Formula & Method & Remark & Log10 of the forward rate constant in s⁻¹ (200 °C) & Log10 of the forward rate constant in s⁻¹ (300 °C) & Log10 of the forward rate constant in s⁻¹ (400 °C) & Log10 of the backward rate constant in s⁻¹ (300 °C, per site at unit coverages) \\
\hline
dissociation step *IrO(CH$_{2}$CHCHCH$_{2}$) → *IrO + *CH$_{2}$CHCHCH$_{2}$ on the (211) facet of Ir & harmonic transition-state theory on RPBE//rev-vdW-DF2 & the barrier may be far too high, as the path may not begin at the reactant's lowest pose & 7.9 & 8.8 & 9.5 & -1.0 \\
CH$_{2}$C(O)CHC(CH$_{2}$)O(ads) → CH$_{2}$C(O)CHC(CH)O(ads) + H(ads) on the Ru(0001) surface & harmonic transition-state theory on r2SCAN+rVV10//rev-vdW-DF2 & the same calculation in rev-vdW-DF2 missed its lab check on barriers & 4.4 & 6.0 & 7.1 & 8.1 \\